DFT results

crystal  symmetry  system  functional  remark  result
borosilicate glass with four B to 15 Si (modelled as Si30B8O72)  -  one triplet O2 molecule  rev-vdW-DF2 on r2SCAN+rVV10 geometries  not checked against measurements; the glass is a bond-switching model; the search can miss sites where the gas takes an electron or reacts  activation energy for permeation, from the gas phase to the top of the easiest path through the glass (median of 5 cells) 0.65 eV; median diffusion barrier over 5 cells (highest point on the lowest-barrier path through the glass, relative to the lowest-energy site) 0.93 eV
monoclinic ZrO2  P21/c  W on Zr's site, charge 0, spin 1, about C1 symmetry, nucleus: O with 3 Zr at 2.17 to 2.28 Å and 1 W at 2.20 Å, 2.2 Å from the atom with the most spin  r2SCAN on HSE06 geometries  in a test radical the isotropic part was over 25% off the all-electron value  ¹⁷O hyperfine coupling (A$_{xx}$ + A$_{yy}$ + A$_{zz}$)/3 -1.69 MHz; ¹⁷O anisotropic HFCC A$_{aniso}$ (A∥ = A$_{iso}$ + 2A_aniso) 1.59 MHz
OH/H-terminated Ge(100)-(2×1) (one of each per dimer, all OH on the same side of the dimer row)  -  Cl atom (bonded to Ge of the surface; accepting an H bond from O) of reacted HfCl4 (split into Cl3HHfO (with OH from the slab, on O) and Cl (on Ge)), surface concentration Γ = 0.78 nm⁻²  HSE06 ΔSCF on r2SCAN+rVV10 geometries  not checked against measurements; other products may be lower  Cl 2p3/2 BE shift (reference: Cl attached to Hf in HfCl$_{4}$ vapor) -2.71 eV
solid Cr(C5Me5)(C6H10)(NO) (C6H10 has SMILES C=C(C)C(=C)C)  -  P21/c phase, molecular solid, 4 formula units in each primitive cell  r2SCAN+rVV10//rev-vdW-DF2  the same calculation in rev-vdW-DF2 missed its lab check on differences between like compounds  static sublimation energy without vibrational contributions 116.0 kJ mol⁻¹; ΔH$_{sub}$(298 K) estimated as ΔE$_{static}$ − 2RT 111.1 kJ mol⁻¹
MoOCl$_{4}$/Si-terminated Mo$_{3}$Si(110) with an Cl precoverage of 7.4 nm⁻²  -  1.35 nm² surface supercell  optB88-vdW//rev-vdW-DF2  the same calculation in rev-vdW-DF2 missed its lab check on clean surfaces; the layer rearranges into a higher form than its reference, and a lower one may exist  E$_{ad}$ (negative = bound) -1.29 eV
amorphous Ga-Zn-O with Ga:Zn = 5:1  -  O atom (bonded to 3 Ga; 2.96 Å from the defect) at an O vacancy holding two H (charge 0; as two H on metals; the missing O was bonded to 3 Ga; nearest metals Ga at 1.7 Å, Ga at 1.9 Å, Ga at 2.0 Å, Ga at 3.2 Å and Zn at 3.2 Å)  HSE06 on r2SCAN geometries  such values missed their lab check; a learned potential made the glass; includes a lasting rearrangement of the glass  ¹⁷O C_Q 5.87 MHz
monoclinic hafnia  -  tantalum-hydrogen pair (Ta$_\text{Hf}$–H$_\text{i}$), charge +1, spin 1/2, about C1 symmetry, nucleus: Hf with 7 O at 2.04 to 2.24 Å, 3.37 Å from the atom with the most spin  HSE06  hardly checked against measurements for such a metal; this charge is never the stable one; the isotropic part lacks core polarization  smallest-magnitude principal value of the ¹⁷⁷Hf hyperfine tensor 22.1 MHz; intermediate-magnitude principal value of the ¹⁷⁷Hf hyperfine tensor 23.4 MHz; principal component of A(¹⁷⁷Hf) with the largest absolute value 23.9 MHz
1T-hafnium disulfide  -  titanium at an interstitial site  HSE06  a lower state may be missing; a less sure level; this method missed its lab check on levels  FWHM at 300 K of the luminescence from hole capture by a centre of charge +2 0.39 eV